{"formula": "GeSb2S4", "case": "nanosheet", "xc": "DFT-LDA", "remark": "doubtful", "WF [eV]": 6.01}
{"formula": "LuTaS2Se2", "case": "nanosheet, isotropic in-plane strain of +0.5%", "xc": "rSCAN", "remark": "doubtful", "WF [eV]": 5.87}
{"formula": "TiSSe", "case": "nanosheet, isotropic in-plane strain of +3%", "xc": "DFT-LDA", "WF [eV]": 5.60}
{"formula": "InSc3SeTe5", "case": "nanosheet", "xc": "HSE03", "remark": "doubtful: this k-mesh is coarse for a metal", "WF [eV]": 4.77}
{"formula": "WS2", "case": "nanosheet, +3% uniaxial strain along the shortest lattice vector", "xc": "DFT-LDA", "WF [eV]": 5.93}
{"formula": "Ge2PbC3", "case": "nanosheet", "xc": "DFT (PBEsol)", "remark": "doubtful", "WF [eV]": 4.20}
{"formula": "PbGeS2Se2", "case": "nanosheet, isotropic in-plane strain of +2.4%", "xc": "DFT-LDA", "WF [eV]": 6.29}
{"formula": "GeSe2", "case": "nanosheet", "xc": "PW91", "WF [eV]": 5.68}
{"formula": "CrNbS4", "case": "nanosheet", "xc": "optB86b-vdW", "remark": "not the ground state", "WF [eV]": 5.86}
{"formula": "NbSnS2Se2", "case": "nanosheet, lattice fixed to that of VSnS2Se2", "xc": "DFT (PBE)", "remark": "doubtful", "WF [eV]": 5.29}
{"formula": "Fe2SbPSe6", "case": "nanosheet, isotropic in-plane strain of +3%", "xc": "revPBE", "remark": "doubtful", "WF [eV]": 4.26}
{"formula": "AlNbSe2Te2", "case": "nanosheet", "xc": "HSEsol", "remark": "doubtful: this k-mesh is coarse for a metal", "WF [eV]": 5.25}
{"formula": "Ga2Se2Te", "case": "nanosheet", "xc": "DFT (PBEsol)", "remark": "doubtful", "WF [eV]": 5.01}
{"formula": "TiPSe3", "case": "nanosheet, lattice fixed to that of TiPS3", "xc": "DFT (PBEsol)", "WF [eV]": 3.93}
{"formula": "SnZrS2Se2", "case": "nanosheet, lattice fixed to that of SnPtS2Se2", "xc": "r2SCAN meta-GGA", "remark": "doubtful", "WF [eV]": 6.10}
{"formula": "Sn2SSe2Te", "case": "sheet", "xc": "DFT (PBE)", "remark": "doubtful", "WF [eV]": 5.47}
{"formula": "WNbS3Se", "case": "nanosheet, uniaxially strained in-plane by +0.75%, normal to a shortest lattice vector", "xc": "r2SCAN meta-GGA", "remark": "doubtful", "WF [eV]": 6.00}
{"formula": "ZnIn2S4", "case": "nanosheet, isotropic in-plane strain of +2.4%", "xc": "r2SCAN meta-GGA", "remark": "doubtful", "WF [eV]": 4.37}
{"formula": "TiSnSe4", "case": "nanosheet", "xc": "DFT (PBEsol)", "WF [eV]": 5.83}
{"formula": "HfSnSe4", "case": "sheet", "xc": "DFT (PBE)", "WF [eV]": 5.71}
{"formula": "HfSeTe", "case": "nanosheet", "xc": "optB88-vdW", "WF [eV]": 5.05}
{"formula": "ZrSn2Te6", "case": "nanosheet", "xc": "DFT-LDA", "WF [eV]": 5.32}
{"formula": "TaWTe4", "case": "nanosheet, isotropic in-plane strain of +1%", "xc": "revPBE", "WF [eV]": 4.64}
{"formula": "ZrSn2STe4Se", "case": "sheet", "xc": "DFT (PBEsol)", "WF [eV]": 5.26}